{"formula": "Xe", "sg": "Fm-3m", "xc": "rVV10", "shear modulus (Hill average) [GPa]": 3.07, "Young's modulus (Hill average) [GPa]": 7.86, "elastic constant C11 [GPa]": 8.24, "elastic constant C12 [GPa]": 4.83, "elastic constant C44 [GPa]": 4.54}
{"formula": "MnPbSb2O8", "sg": "Cmmm", "case": "on the lattice of MnSnSb2O8", "xc": "SevenNet-l3i5 (machine-learned potential)", "shear modulus (Hill average) [GPa]": 54.72, "Young's modulus (Hill average) [GPa]": 148.5, "Poisson's ratio (Hill average)": 0.357, "longitudinal speed of sound in a polycrystal [km/s]": 5.905, "transverse speed of sound in a polycrystal [km/s]": 2.786, "elastic Debye temperature [K]": 402.9}
{"formula": "GdScGa", "sg": "I4/mmm", "xc": "PET-OMat-S (machine-learned potential)", "shear modulus (Hill average) [GPa]": 28.39, "Young's modulus (Hill average) [GPa]": 72.31, "elastic constant C11 [GPa]": 75.98, "elastic constant C12 [GPa]": 40.43, "elastic constant C13 [GPa]": 38.59, "elastic constant C33 [GPa]": 93.46}
{"formula": "Cs₃SbF₆", "sg": "R3", "xc": "SevenNet-l3i5 (machine-learned potential)", "shear modulus (Hill average) [GPa]": 6.76, "Young's modulus (Hill average) [GPa]": 18.38, "elastic constant C11 [GPa]": 35.92, "elastic constant C12 [GPa]": 22.70, "elastic constant C13 [GPa]": 14.11, "elastic constant C33 [GPa]": 27.07}
{"formula": "Sc₃La₅Sb₈", "sg": "R-3m", "xc": "PET-OMAD-S+D3(BJ) (machine-learned potential)", "shear modulus (Hill average) [GPa]": 18.45, "Young's modulus (Hill average) [GPa]": 50.09, "elastic constant C11 [GPa]": 85.72, "elastic constant C12 [GPa]": 36.69, "elastic constant C13 [GPa]": 53.20, "elastic constant C33 [GPa]": 69.02}
{"formula": "CoPt3", "sg": "Cmmm", "xc": "PET-OMat-S (machine-learned potential)", "shear modulus (Hill average) [GPa]": 81.79, "Young's modulus (Hill average) [GPa]": 217.9, "Poisson's ratio (Hill average)": 0.332, "longitudinal speed of sound in a polycrystal [km/s]": 4.225, "transverse speed of sound in a polycrystal [km/s]": 2.117, "elastic Debye temperature [K]": 288.9}
{"formula": "Ta3Nb4Ru6", "sg": "R-3m", "xc": "PET-OMat-S (machine-learned potential)", "shear modulus (Hill average) [GPa]": 70.10, "Young's modulus (Hill average) [GPa]": 190.3, "elastic constant C11 [GPa]": 331.4, "elastic constant C12 [GPa]": 154.2, "elastic constant C13 [GPa]": 173.6, "elastic constant C33 [GPa]": 341.4}
{"formula": "Pt₅Pd₄Co₄", "sg": "I4/m", "xc": "PET-OMat-S (machine-learned potential)", "shear modulus (Hill average) [GPa]": 76.37, "Young's modulus (Hill average) [GPa]": 200.7, "elastic constant C11 [GPa]": 250.3, "elastic constant C12 [GPa]": 136.0, "elastic constant C13 [GPa]": 148.7, "elastic constant C33 [GPa]": 248.6}
{"formula": "Ti₂Mg₂SrO₇", "sg": "P1", "xc": "SevenNet-0 (machine-learned potential)", "shear modulus (Hill average) [GPa]": 56.17, "Young's modulus (Hill average) [GPa]": 145.5, "highest zone-centre vibration of the computed cell [cm⁻¹]": 815.6, "energy relative to the Imm2 order [meV/atom]": 27.73, "Poisson's ratio (Hill average)": 0.295, "longitudinal speed of sound in a polycrystal [km/s]": 6.856}
{"formula": "ZrTiMo2Si2", "sg": "Pmn21", "xc": "PET-MAD-S 1.6 (machine-learned potential)", "shear modulus (Hill average) [GPa]": 103.7, "Young's modulus (Hill average) [GPa]": 255.6, "Poisson's ratio (Hill average)": 0.232, "longitudinal speed of sound in a polycrystal [km/s]": 6.677, "transverse speed of sound in a polycrystal [km/s]": 3.944, "elastic Debye temperature [K]": 515.5}
{"formula": "AlAg₂MgBa", "sg": "C2", "xc": "PET-OMAD-S (machine-learned potential)", "shear modulus (Hill average) [GPa]": 12.67, "Young's modulus (Hill average) [GPa]": 34.74, "highest zone-centre vibration of the computed cell [cm⁻¹]": 237.6, "energy relative to the I-4m2 order [meV/atom]": 1.043, "Poisson's ratio (Hill average)": 0.370, "longitudinal speed of sound in a polycrystal [km/s]": 3.334}
{"formula": "ordered Si₀.₅Ge₀.₃Sn₀.₂", "sg": "Cm", "xc": "GFN1-xTB (tight binding)", "shear modulus (Hill average) [GPa]": 34.98, "Young's modulus (Hill average) [GPa]": 91.29, "Poisson's ratio (Hill average)": 0.305, "Vickers hardness (empirical estimate) [GPa]": 5.282, "longitudinal speed of sound in a polycrystal [km/s]": 5.522, "transverse speed of sound in a polycrystal [km/s]": 2.925}
{"formula": "AuYOS", "sg": "Cmme", "xc": "SevenNet-0 (machine-learned potential)", "shear modulus (Hill average) [GPa]": 29.61, "Young's modulus (Hill average) [GPa]": 79.78, "Poisson's ratio (Hill average)": 0.347, "longitudinal speed of sound in a polycrystal [km/s]": 4.033, "transverse speed of sound in a polycrystal [km/s]": 1.951, "elastic Debye temperature [K]": 249.9}
{"formula": "Ca5In", "sg": "C2/m", "xc": "PET-OMat-S (machine-learned potential)", "shear modulus (Hill average) [GPa]": 12.10, "Young's modulus (Hill average) [GPa]": 29.83, "Poisson's ratio (Hill average)": 0.233, "longitudinal speed of sound in a polycrystal [km/s]": 3.874, "transverse speed of sound in a polycrystal [km/s]": 2.286, "elastic Debye temperature [K]": 224.9}
{"formula": "Fe3Cu", "sg": "Pm-3m", "xc": "PBEsol", "remark": "doubtful", "shear modulus (Hill average) [GPa]": 83.19, "Young's modulus (Hill average) [GPa]": 214.5, "Poisson's ratio (Hill average)": 0.289, "longitudinal speed of sound in a polycrystal [km/s]": 5.640, "transverse speed of sound in a polycrystal [km/s]": 3.070, "elastic Debye temperature [K]": 460.3}
{"formula": "ScSb", "sg": "P213", "xc": "PBEsol", "shear modulus (Hill average) [GPa]": 39.47, "Young's modulus (Hill average) [GPa]": 101.0, "elastic constant C11 [GPa]": 149.8, "elastic constant C12 [GPa]": 39.42, "elastic constant C44 [GPa]": 31.46, "Poisson's ratio (Hill average)": 0.279}